DFT results

## ZrS (zirconium sulfide) [No. 129], biaxially strained by -2.25% in the (001) plane
r2SCAN meta-GGA results
electronic density of states near the Fermi level (within about 0.2 eV): 0.663 states/eV per atom
mean biaxial stress (tension positive): -5.065 GPa